Within hybrid DFT (HSE06), Nb2Ir2GaSb (I-42d) (remark: doubtful) is found to have an effective mass of electrons of 0.28 m_0.
Within HISS, a two-dimensional (2D) nanosheet of CoTeMoO6 (P21212, no. 18) (1 monolayer) (remark: not the ground state) is found to have an effective mass of electrons of 0.94 m_0.
Within GAM, a two-dimensional (2D) nanosheet of Bi2MgTe4 (R-3m, no. 166) (1 monolayer) is found to have an effective mass of electrons of 0.11 m_0.
Within DFT-PBEsol, Rb2AsSnH (P21/m, no. 11) is found to have an effective mass of electrons of 0.18 m_0.
ordered Ga0.25Al0.75As0.75Sb0.25 (P3m1, no. 156) was studied in TPSS, where its effective mass of electrons equals 0.09 m_0.
Ca2MgSbBi (Cmc21, no. 36) was studied in DFT (r2SCAN), where its effective mass of electrons equals 0.31 m_0.
Li8O2Br3Cl (Amm2) was studied in DFT-PBEsol, where its effective mass of electrons equals 0.45 m_0.
Fr2PdBr6 (Fm-3m) was studied in BEEF-vdW, where its effective mass of electrons equals 0.76 m_0.
BeZnTeSe (Pmc21) was studied in PBEsol+D3(BJ), where its effective mass of electrons equals 0.30 m_0.
Within DFT (LDA), ordered Ga0.4Al0.6As0.2Sb0.8 (Cm, no. 8) is found to have an effective mass of electrons of 0.04 m_0.
Within DFT-PBEsol, Hg3ZnCd2S5Te (P1, no. 1) (remark: doubtful: the gap is so narrow that the bands may be inverted) is found to have an effective mass of electrons of 0.04 m_0.
AlYO3 perovskite was studied in DFT-PBEsol, where its effective mass of electrons equals 1.49 m_0.
ZrAg3KSeS3 (R3m, no. 160) was studied in DFT (r2SCAN), where its effective mass of electrons equals 0.32 m_0.
Bi3AgO4Br2 (Amm2, no. 38) was studied in hybrid DFT (HSE06), where its effective mass of electrons equals 0.43 m_0.
Within DFT (r2SCAN), Rb3Li2I5 (Immm) is found to have an effective mass of electrons of 0.32 m_0.
SrS6 (C2/c, no. 15) was studied in OFR2, where its effective mass of electrons equals 1.19 m_0.